atomic H on NH-precovered Mo(110) (12.5 NH/nm²), periodic surface cell of 1.12 square nanometres / RPBE//rev-vdW-DF2 (remark: the same calculation in rev-vdW-DF2 missed its lab check on clean surfaces) / E<sub>f</sub> [reference species: H<sub>2</sub>(g)] -0.21 eV / shift in adsorption energy vs. the clean surface (positive if weaker) 0.37 eV
reaction Pt(acac)2* → Pt(acac)* + acac* on Si-terminated PtSi(011) (axes b < a < c), acac: acetylacetonate / optB88-vdW//rev-vdW-DF2 (remark: the same calculation in rev-vdW-DF2 missed its lab check; DFT didn't follow the whole path) / reaction barrier measured from the adsorbed reactant 0.30 eV / transition-state level on the energy profile, with the gas-phase reactant as zero -2.01 eV
interstitial O at the Σ3 (112)[1-10] symmetric tilt grain boundary in fluorite CoSi2, one solute per 1.04 nm² of boundary area / RPBE (remark: not checked against measurements; the fracture surfaces are metastable) / Rice-Wang embrittlement energy per solute atom, signed negative for embrittlers and positive for cohesion enhancers, solute at its lowest-energy site on either fracture surface -1.40 eV
gas-phase reaction MoOBr4 + NH3 → MoOBr3(NH2) + HBr / transition-state theory on ωB97M-V (remark: not checked against measurements; the program warned about an electronic state; the barrier from the reactants' complex may be much higher) / lg(k′/s⁻¹) at 200 °C and 100 Pa coreactant partial pressure, pseudo-first-order -3.4 / lg(k′/s⁻¹) at 300 °C and 100 Pa coreactant partial pressure, pseudo-first-order -2.4 / lg(k′/s⁻¹) at 400 °C and 100 Pa coreactant partial pressure, pseudo-first-order -1.7
oxygen vacancy near the a-Al<sub>2</sub>O<sub>3</sub>/a-InGaZn<sub>4</sub>O<sub>7</sub> interface, site in the amorphous Al<sub>2</sub>O<sub>3</sub> film, 0.1 Å off interface 1, bonds to 2 aluminum and 2 zinc / TASK (remark: one site in one model; shallow levels aren't counted; a nearby site is lower; a lower state of another sort isn't counted; a lower structure may be missing) / stable charge state at the a-InGaZn<sub>4</sub>O<sub>7</sub> VBM 2 e / stable defect charge for the Fermi level at the bottom of the conduction band of amorphous InGaZn<sub>4</sub>O<sub>7</sub> 0.00 e
amorphous Al<sub>2</sub>O<sub>3</sub> with 7.2×10¹⁴ OH/cm², MoO2Cl2 adsorbed on a full inhibitor layer of ethanol (bound by EtOH + OH* → C2H5O* + H2O; 5.4 per nm²), less one molecule per cell,, 1.11 nm² periodic slab model / rev-vdW-DF2//r²SCAN+rVV10 (remark: not checked against measurements; one patch of a glass that a learned potential made; the slab has a lower form) / energy of molecular adsorption, with negative values meaning bound -0.82 eV
clean Pt(111) surface, inhibitor layer of acetylacetone (enol) (bound by Hacac → C5H7O2* + ½ H2), in-plane cell area 1.67 nm², areal density of 0.6 molecules/nm² / r²SCAN+rVV10 (remark: the first product reacted further) / work function 5.13 eV
gaseous GaH2F, name: fluorodihydridogallium / ωB97M-V//ωB97X-D3(BJ) (remark: not checked against measurements) / adiabatic ionisation energy to the rearranged cation 9.29 eV / adiabatic electron affinity (AEA) 0.45 eV / anion VDE 1.36 eV